compound, system, method, remark, "atomic layer deposition window, upper temperature (scanned 50–400 °C) [°C]"
thermal atomic layer deposition of Mo on the (111) face of molybdenum from bis(η6-ethylbenzene)molybdenum(0) and then H₂O, "doses: 10 Pa for 2 s then 100 Pa for 10 s, with 5 s purges, PhEt: ethylbenzene", a mean-field microkinetic model on r²SCAN+rVV10//rev-vdW-DF2 (worse than guessing on published processes), "this model missed its lab check; the precursor already loosens a ligand as it lands; the model has no sink for the precursor's carbon, so any that stays limits growth; no sign that the precursor is stable; saturation is unsure, as dense layers rebuild the surface; near this end, growth that counts as self-limited may still rise with the dose", 400
thermal Ir ALD on Ir(211) with (EtCp)Ir(COD) as the precursor and O₃ as the co-reactant, "doses: 10 Pa for 2 s then 100 Pa for 10 s, with 5 s purges, cod: 1,5-cyclooctadiene", a mean-field microkinetic model on rev-vdW-DF2 (worse than guessing on published processes), "this model missed its lab check; every site acts as a step edge in the model; the precursor already loosens a ligand as it lands; the model has no sink for the precursor's carbon, so any that stays limits growth; no sign that the precursor is stable; crowding rests on a rough rule; saturation is unsure, as dense layers rebuild the surface; rests on which adsorbates are assumed to crowd each other; the precursor may go on decomposing, so the real window may end far lower; the film may be impure; near this end, the outcome rests on a by-product's vapour pressure, which is very unsure; near this end, etching may be this functional's error", 375
"O₃-based thermal ALD of rhodium from [Rh(η⁵-C5H5)(1,5-COD)] on Rh(211)", "doses: 10 Pa for 2 s then 100 Pa for 10 s, with 5 s purges, cod: 1,5-cyclooctadiene", a mean-field microkinetic model on r²SCAN+rVV10//rev-vdW-DF2 (worse than guessing on published processes), "this model missed its lab check; depends on steps whose barriers are unknown; every site acts as a step edge in the model; the precursor already loosens a ligand as it lands; the model has no sink for the precursor's carbon, so any that stays limits growth; no sign that the precursor is stable; crowding rests on a rough rule; saturation is unsure, as dense layers rebuild the surface; the slab's lower magnetic state isn't used", 400
"ABC-type thermal ALD of Ni on Ni(111) (A = Ni(CH₂CHCH₂)₂, B = CH₃CH₂I, C = H₂)", "doses: 10 Pa for 2 s then 100 Pa for 10 s then 100 Pa for 10 s, with 5 s purges", a mean-field microkinetic model on r²SCAN+rVV10//rev-vdW-DF2 (worse than guessing on published processes), "this model missed its lab check; the model has no sink for the precursor's carbon, so any that stays limits growth; no sign that the precursor is stable", 325
"thermal atomic layer deposition of ruthenium on Ru(101̄1) from Ru(C₆H₆)(1,3-cyclohexadiene) followed by O₃ and then H₂", "doses: 10 Pa for 2 s then 100 Pa for 10 s then 100 Pa for 10 s, with 5 s purges, chd: 1,3-cyclohexadiene", a mean-field microkinetic model on rev-vdW-DF2 (worse than guessing on published processes), "this model missed its lab check; the model has no sink for the precursor's carbon, so any that stays limits growth; no sign that the precursor is stable; saturation is unsure, as dense layers rebuild the surface; rests on which adsorbates are assumed to crowd each other; the precursor may go on decomposing, so the real window may end far lower; the film may be impure; the window has gaps", 400
"thermal atomic layer deposition of RhSi from RhCl₃ and then Si₃H₈ on the silicon-terminated RhSi(011) surface (MnP structure, b < a < c)", "doses: 10 Pa for 2 s then 100 Pa for 10 s, with 5 s purges", a mean-field microkinetic model on optB88-vdW//rev-vdW-DF2 (worse than guessing on published processes), "this model missed its lab check; growth from the precursor alone may be false; some by-products' volatility is assumed; saturation is unsure, as dense layers rebuild the surface; a dose's limit may be the assumed depth at some temperatures; near this end, the deposit may be partly another silicide or the metal", 175
"two-step (AB) thermal ALD of W on single-crystal W(110), A = WOCl₄, B = B₂H₆", "doses: 10 Pa for 2 s then 100 Pa for 10 s, with 5 s purges", a mean-field microkinetic model on optB88-vdW//rev-vdW-DF2 (worse than guessing on published processes), this model missed its lab check, 400
"thermal ALD of Cu onto Cu(111) with alternating Cu(P(CH₃)₃)(acac) and N₂H₄ pulses, precursor first", "doses: 10 Pa for 2 s then 100 Pa for 10 s, with 5 s purges, acac: acetylacetonate", a mean-field microkinetic model on optB88-vdW//rev-vdW-DF2 (worse than guessing on published processes), "this model missed its lab check; the model has no sink for the precursor's carbon, so any that stays limits growth; no sign that the precursor is stable; near this end, growth that counts as self-limited may still rise with the dose; near this end, the cycles swing, perhaps falsely, and their mean is taken", 200